Calculated properties

TlAg3TiSe4 (P-43m) | r2SCAN+rVV10 | calculated least direct gap: 1.96 eV | calculated band gap with spin-orbit coupling: 1.40 eV
La2U2Se9 (Pmma, no. 51) | r2SCAN+rVV10 | mean Bader basin volume (La): 21.4 Å³ | mean Bader basin volume (U): 19.3 Å³ | mean Bader basin volume (Se): 26.6 Å³
Sn6NbOF15 (Cc, no. 9) | HSE06 | calculated band gap: 3.95 eV
Ca2Ga6Al (P-3m1, no. 164) | r2SCAN | elastic constant (C11): 102 GPa | elastic constant (C12): 41.6 GPa | elastic constant (C13): 34.1 GPa | elastic constant (C33): 130 GPa | elastic constant (C44): 32.8 GPa | elastic constant (C14): -7.4 GPa
Fe3RhPt4 (Pmma, no. 51) | r2SCAN | sizes of spin moments (with spin-orbit coupling, Fe): 3.32 μB | sizes of spin moments (with spin-orbit coupling, Rh): 0.64 μB | sizes of spin moments (with spin-orbit coupling, Pt): 0.36 μB | net spin moment (with spin-orbit coupling): 11.55 μB per formula unit
CsCaTiF6 (C2/m, no. 12) | r2SCAN+U | electrons per atom (filled shells, Cs 5p): 6.0 | band centre from the valence band top (filled shells, Cs 5p): -8.93 eV | electrons per atom (filled shells, Ti 3d): 2.0 | band centre from the valence band top (filled shells, Ti 3d): -3.74 eV | electrons per atom (filled shells, F 2p): 5.7 | band centre from the valence band top (filled shells, F 2p): -5.56 eV
MnSbS2Cl (Pnma) | r2SCAN+rVV10 | band centre from the valence band top (filled shells, S 3p): -3.13 eV | electrons per atom (filled shells, Cl 3p): 5.6 | band centre from the valence band top (filled shells, Cl 3p): -3.38 eV
K2AmTe3O12 (R-3m, no. 166) | r2SCAN | net magnetic moment: 0.00 μB per atom
La3BiO (Pm-3m) | r2SCAN+rVV10 | mean Bader charge (La): 1.08 e | mean Bader charge (Bi): -1.76 e | mean Bader charge (O): -1.48 e
C26H20B2Cl2N4O4 (P-1, no. 2) | r2SCAN+rVV10 | hole mass (at 11° from [011]): 1.9 m_e | hole mass (at 7° from [11−1]): 8.5 m_e | hole mass (at 27° from a): 10 m_e
InHfSbO6 (P-31c, no. 163) | r2SCAN | electron mass (in the ab plane): 0.32 m_e | electron mass (along c): 0.37 m_e
MnPd2Te3 (P2_1/m, no. 11) | r2SCAN+rVV10 | formation energy: -0.31 eV per atom